Simulation summary

Within DFT-PBE, a neutral Si vacancy (next to 4 Ge) in Sn2Si3Ge5 (Cm) (30-atom cell) is found to have a DOS near E$_F$ (about ±0.4 eV) of 0.238 states/eV per atom. A gallium-for-cobalt substitution ($\mathrm{Ga_{Co}}$) (6-fold site) in pentlandite nonacobalt octasulfide (1 in 18) was studied in DFT (LDA), where its DOS near E$_F$ (about ±0.4 eV) equals 0.552 states/eV per atom. Within LAK, LiPtF6 (R-3) is found to have a DOS near E$_F$ (about ±0.4 eV) of 0.596 states/eV per atom. Pt4GeSi3 (Pm) was studied in DFT-r2SCAN, where its DOS near E$_F$ (about ±0.4 eV) equals 0.234 states/eV per atom. Within TPSS, an oxygen-for-carbon substitution ($\mathrm{O_{C}}$) (site 1 of 8) in monoclinic C$_8$Hf$_2$Nb$_3$Ta$_3$ (Cm) (12.5% O) is found to have a DOS near E$_F$ (about ±0.4 eV) of 0.299 states/eV per atom. A bismuth-for-tellurium substitution ($\mathrm{Bi_{Te}}$) (site 2 of 3) in trigonal NiPd$_5$Te$_6$ (P$\bar{3}$m1) (5.56% Bi) was studied in DFT-PBE, where its DOS near E$_F$ (about ±0.4 eV) equals 0.559 states/eV per atom. Within DFT-PBE, Sn substituting for Al in NiAl2 (P-3m1) (1 in 18) is found to have a DOS near E$_F$ (about ±0.4 eV) of 0.442 states/eV per atom. Within DFT-r2SCAN, a neutral gallium vacancy defect ($\mathrm{Vac_{Ga}}$) in chromium gallium carbide MAX phase (P6$_3$/mmc) (32-atom cell) is found to have a DOS near E$_F$ (about ±0.4 eV) of 0.767 states/eV per atom. In substituting for Si (next to 1 Nb, 5 Si, 1 Ta and 3 Ti) in TaNbTiSi6 (P2) (1 in 24) was studied in DFT-r2SCAN, where its DOS near E$_F$ (about ±0.4 eV) equals 0.270 states/eV per atom. Within DFT-PBEsol, a neutral nitrogen vacancy defect ($\mathrm{Vac_{N}}$) in tetragonal CNTiZr (P4/mmm) (32-atom cell) is found to have a DOS near E$_F$ (about ±0.4 eV) of 0.288 states/eV per atom. Within DFT-PBE, a neutral boron vacancy defect ($\mathrm{Vac_{B}}$) (site 2 of 2) in orthorhombic B$_4$RuZn (Pmm2) (24-atom cell) is found to have a DOS near E$_F$ (about ±0.4 eV) of 0.355 states/eV per atom. Within DFT-r2SCAN, monoclinic GeSi$_4$Sn$_3$ (P2) is found to have a DOS near E$_F$ (about ±0.4 eV) of 0.040 states/eV per atom.